gaseous Al(GeH3)Cl2, name: dichloro(germyl)aluminium by binary-encounter-Bethe (BEB) theory on Hartree-Fock orbitals with an ωB97M-V threshold (remark: this method missed its lab check) -> peak electron-impact total ionization cross section (TICS) 13.2 Å²
clean C54-TiSi<sub>2</sub>(001) slab, F atom (bonded to C, and to Ti of the surface) of intact adsorbed hexafluoroacetylacetone (enol), at a coverage of 0.64/nm² by PBEsol ΔSCF on r2SCAN+rVV10 geometries (remark: not checked against measurements; the thin slab distorts; the surface is metastable, as it has a lower form) -> core-level F 1s binding-energy shift (relative to F bonded to C in gaseous Hhfac, a mean over 3 such atoms, after adding the adsorbate-free surface's work function) -2.42 eV
amorphous Ga-Zn-O with Ga:Zn = 2:1, O atom (of a hydroxyl; neighbours Ga at 1.84 Å (which has 4 O), Zn at 2.00 Å (4 O); H at 0.973 Å; 0.97 Å from the defect) at interstitial H (charge +1; as a hydroxyl; nearest metals Ga at 2.5 Å, Zn at 2.6 Å, Ga at 3.2 Å, Zn at 3.3 Å and Ga at 3.3 Å) by r2SCAN with half a core hole (remark: such values missed their lab check; a learned potential made the glass; includes a lasting rearrangement of the glass) -> O K-edge absorption onset shift relative to the same atom without the defect 1.33 eV, shift in the center of gravity of the O K-edge absorption relative to the same atom without the defect 1.21 eV
Ti<sub>5</sub>Si<sub>3</sub> (space group P6<sub>3</sub>/mcm, No. 193), B at an interstitial site (B<sub>i</sub>), most favorable B site, 6-fold coordinated by Ti, μ_B = μ(α-rhombohedral B) by RPBE on rescaled r2SCAN geometries (remark: not checked against measurements) -> energy of solution ΔE<sub>sol</sub> (ZPE not included) -1.00 eV
SiO<sub>2</sub>(101) (α-cristobalite, 4.9 single silanols/nm²), band of the symmetric C-H stretch of CH3 bonded to Si (3 modes per cell) at the reacting site before the step O-SiMe3* + InMe3 → O-InMe2* + SiMe4 (earlier: SiMe3(NMe2) binds at O-H and loses NMe2 as HNMe2), slab model with a cell area of 1.6 nm² by PBEsol -> d<sub>avg</sub> of the bonds involved in the stretching mode 1.104 Å
hydroxylated monoclinic HfO2(001), with 7.6 bridging OH per nm², adsorbed product of the step O-H* + O-MoO2Cl* → (O)2MoO2* + HCl (earlier: MoO2Cl2 binds at O-H and loses Cl as HCl), coverage 0.95 per nm² by r2SCAN on r2SCAN+rVV10 geometries (remark: the product may have lower forms) -> vacuum level (VL) shift due to the adsorbate, referenced to the adsorbate-free surface 0.62 eV
NiGe (space group Pnma), MnP-type structure, axes b < a < c, in tension along [001], other stresses relaxed by PBEsol -> Cauchy stress at 10% tensile strain 8.07 GPa, Cauchy stress at 10.6% tensile strain 7.93 GPa, Cauchy stress at 11.2% tensile strain 1.66 GPa, Cauchy stress at 12.5% tensile strain 2.38 GPa
amorphous phase of In-Ga-Zn-O with 2:1:3 cation stoichiometry, O atom (of a hydroxyl; neighbours In at 2.16 Å (which has 6 O), In at 2.20 Å (6 O), In at 2.36 Å (6 O); H at 0.975 Å; 0.98 Å from the defect) at interstitial H (charge +1; as a hydroxyl; nearest metals In at 2.5 Å, Zn at 2.6 Å, In at 2.6 Å, Zn at 2.7 Å and Zn at 2.8 Å), 1 eV line broadening, absolute energy scale set by the measured peak of ZnO by LAK with a full core hole on r2SCAN geometries (remark: such values missed their lab check; a learned potential made the glass) -> O K-edge absorption threshold (taken at a cross-section of 0.25 Mb) 533.58 eV, absorption-weighted mean photon energy ⟨E⟩ at the O K edge from 528 to 548 eV 539.26 eV, oxygen K-edge absorption peak energy (1st of 3 peaks) 535.7 eV, energy position of oxygen K-edge XANES peak 2 of 3 537.7 eV, O K-edge XANES peak position (peak 3 of 3) 540.5 eV
reaction Mo(CH2CHCH2)Cp(CO)2* → Mo(CH2CHCH2)Cp(CO)* + CO* on Mo(110) precovered with 4.6 NH per nm², periodic surface cell of 1.75 square nanometres by harmonic transition-state theory on optB88-vdW//rev-vdW-DF2 (remark: the same calculation in rev-vdW-DF2 missed its lab check on clean surfaces' barriers; the barrier may be too high, as the path starts above the reactants' lowest state; may be too fast, as any rise to the separated fragments isn't counted) -> log10 of the forward rate coefficient in s⁻¹ at 200 °C 6.0, log10 of the forward rate coefficient in s⁻¹ at 300 °C 7.2, log10 of the forward rate coefficient in s⁻¹ at 400 °C 8.0, log₁₀ of the reaction probability per gas-surface collision at 300 °C, without blocking by the layer 0.0
gold at the Mo(110)//bcc Ta(110) coincidence interphase boundary, 1 solute per 0.63 nm², 9:8 surface unit cell match, twist angle 19.5°, Ta strain 1.1% and 1.1% by r2SCAN (remark: not checked against measurements; an idealized interface, with no sites tried inside the Ta; an atom of the conductor has entered the other material) -> energy change on moving the solute from a substitutional site in bulk Mo to the most stable segregation site -1.01 eV
diamond-cubic Ge (space group Fd-3m), interstitial vanadium (V, which isn't a vacancy), at the measured lattice, charge +1, spin 2, about Td symmetry, nucleus: Ge with 4 Ge at 2.45 to 2.51 Å and 1 V at 2.85 Å, 2.85 Å from the atom with the most spin, mean of 6 alike by PBEsol on HSE06 geometries (remark: not a gapped ground state in this method) -> net spin within the atom's Voronoi cell 0.068 electrons
baddeleyite (ZrO<sub>2</sub>), N–Cl complex (N<sub>O</sub>–Cl<sub>O</sub>), charge +3, spin 1/2, on the O site with 3 Zr at a mean 2.09 Å and the O site with 3 Zr at a mean 2.09 Å, about C1 symmetry, nucleus: O with 3 Zr at 2.07 to 2.14 Å, 2.7 Å from the atom with the most spin by DD-PBE0 on HSE06 geometries -> isotropic hyperfine parameter a for ¹⁷O -9.01 MHz, anisotropic part b of the ¹⁷O hyperfine interaction (A∥ = a<sub>iso</sub> + 2b) -5.06 MHz, ¹⁷O quadrupole coupling constant -0.98 MHz, net spin within the atom's Voronoi cell 0.029 electrons
hydroxylated rutile SnO<sub>2</sub>(110) with terminal OH at 4.7 nm⁻² and bridging OH at 4.7 nm⁻², reaction O-H* + O-ZnEt* → (O)2Zn* + C2H6 (later ligand exchange; following O-H* + ZnEt2 → O-ZnEt* + C2H6; the grafted Zn is bonded to one O and one OH of the surface), 1.29 nm² simulation cell by RPBE//r2SCAN+rVV10 (remark: not checked against measurements; sensitive to the slab's thickness) -> reaction energy ΔE<sub>r</sub> to the isolated products 0.21 eV, ΔE(ads. products), pre-desorption reaction energy 0.29 eV, desorption energy of the volatile product -0.08 eV
V<sub>2</sub>AlC (space group P6<sub>3</sub>/mmc, No. 194), K substituting for vanadium (K<sub>V</sub>) by optB86b-vdW on r2SCAN geometries (remark: not checked against measurements) -> solution energy of K relative to bulk K and bulk V 7.20 eV
Si-O bond scission in Si(OSiH<sub>3</sub>)(CH<sub>3</sub>)<sub>2</sub>-OSiH<sub>3</sub> (low-k OSG cluster model) by aqueous HF in the presence of HCl, 3 extra explicit H2O, [preassociated etchant] = 1 M, associative mechanism by ωB97M-V/SMD//B3LYP-D4 (remark: this method missed its lab check; the change with temperature is unreliable) -> ΔG‡(80 °C, largest rise from reactants or any earlier minimum) 87.1 kJ/mol, log10(k<sub>Eyring</sub>/s⁻¹) per bond at 80 °C with 1 mol/L pre-associated etchant 0.0
NiSi (space group Pnma, No. 62), H-O pair, with H interstitial and O substituting off-center for Ni,, MnP structure type, 96 lattice sites, pair separation 2.32 Å, no common host nearest neighbours, H with 2 Ni and 1 Si nearest neighbours, O with 3 Si nearest neighbours by r2SCAN (remark: not checked against measurements; may include binding to the vacancy beside O) -> pair binding energy (positive when binding is favorable) 0.357 eV
lone P ad-atom on Pd(111) by PBEsol -> nearest-neighbor Pd distance at the lowest-energy site 2.20 Å, z<sub>ad</sub> − z<sub>top</sub>(clean) at the lowest-energy site 1.51 Å, QTAIM (Bader) charge at the minimum-energy site 0.38 e, abs(m<sub>s</sub>) of the adatom from Hirshfeld partitioning, lowest-energy adsorption site 0.00 Bohr magnetons, hcp−fcc hollow-site energy difference -0.025 eV
•Si≡O_3 centre near the polar-face 4H-SiC/SiO<sub>2</sub> interface, 4.6 Å into the amorphous SiO2 from interface 1, the Si face, (0001), of 4H-SiC against SiO2, total charge 0, reaction: Si-H + H2S → Si-SH + H2 by RPBE (remark: one path at one site in one model; an end point may not be fully relaxed; not checked against measurements) -> activation barrier in the forward direction 1.69 eV
one Cl atom on free-standing graphene with a divacancy whose 4 rim atoms are replaced by O by transition-state theory on HSE06-D3(BJ) on r2SCAN+rVV10 geometries (remark: not checked against measurements; bonds of the sheet break open; the atom probably desorbs more easily than it passes; rough, by a factor of ten or more; no tunnelling) -> log10 of the rate constant in s⁻¹ for crossing the barrier through the sheet from the landing site at 25 °C -33.4, log10 of the rate constant in s⁻¹ for crossing the barrier through the sheet from the landing site at 400 °C -8.1
Si3≡Si• dangling bond near the Al<sub>2</sub>O<sub>3</sub>/Si(001) interface, 0.5 Å into the Si from interface 2, the lower (001) face of Si against Al2O3, total charge 0, reaction: Si• + HCl → Si-Cl + H by RPBE (remark: one path at one site in one model; not checked against measurements) -> reaction energy at infinite separation of reactants and products 0.94 eV
RuSi (space group Pm-3m, No. 221), diffusion of interstitial Br, bromine kicking out lattice Si, top saddle of the three-dimensional diffusion network, Br next to 3 Si and 6 Ru, host Si pushed off their sites by r2SCAN -> Br Bader charge -0.50 e, Br Bader volume 14.7 Å^3
Ca adatom on freestanding h-BN (monolayer) with a Stone-Wales bond-rotation defect, where the adatom comes to rest after approaching the upper face by r2SCAN+rVV10 (remark: the atom heals the defect) -> net Bader charge of Ca 0.81 e, m<sub>Hirshfeld</sub>(Ca) 0.59 Bohr magnetons, N↑ − N↓ 0.0 Bohr magnetons, minimum Ca–N distance 2.50 Å, minimum Ca–B distance 2.50 Å
O_i near the a-HfO<sub>2</sub>/a-Al<sub>2</sub>O<sub>3</sub> interface, in amorphous Al<sub>2</sub>O<sub>3</sub>, 1.7 Å away from interface 1, relaxed coordination 2 × Al + 1 × Hf in charge state +2 and 3 × Al in charge state -2 by HISS (remark: one site in one model; the defect moves or rebonds away from this site; its depth differs with its charge; the same calculation in HSE06 missed its lab check) -> (+2/+1) charge transition level above the VBM of amorphous HfO<sub>2</sub> 1.28 eV, (+1/0) charge transition level above the VBM of amorphous HfO<sub>2</sub> 1.59 eV
wz-GaN with a cation-site In concentration of 8.33%, (0001) thin film, in-plane biaxial strain -3%, one Ga<sub>44</sub>In<sub>4</sub>N<sub>48</sub> quasirandom supercell, homogeneous ferroelectric switching along the path through the planar h-BN-like configuration by r2SCAN+rVV10 (remark: not checked against measurements) -> ΔE<sub>sw</sub> (switching barrier) 687.8 meV per formula unit, energy offset of the reversed-polarization state from the starting state, without dopant migration 0.0 meV per formula unit, half of the polarisation reversal 2P_s along the c-axis 144.6 μC/cm2